Computed values

[PBEsol on HSE06 geometries] hexagonal lanthanum sesquioxide [P-3m1], H–vacancy defect pair (H(i)–V(O)), charge -3, spin 1, on the O site with 4 La at a mean 2.39 Å, about C3v symmetry, nucleus: La with 7 O at 2.36 to 2.87 Å and 1 H at 2.38 Å, 3.76 Å from the atom with the most spin (remark: hardly checked against measurements for such a metal; not fully relaxed; the orbital term is left out, and may be large; the isotropic part lacks core polarization): isotropic ¹³⁹La hyperfine coupling a = -5.34 MHz, axial ¹³⁹La hyperfine coupling b (A∥ = a + 2b) = -0.18 MHz